Formula, Space group, System, Method, Density of states within about 0.2 eV of the Fermi level [states/eV per atom], Energy relative to the unstrained cell [meV/atom], "Mean in-plane stress, positive in tension [GPa]"
Ti4Zn, I4/mmm, -2.4% biaxial strain in the (100) plane, GGA-PBEsol, 1.162, 10.77, -4.469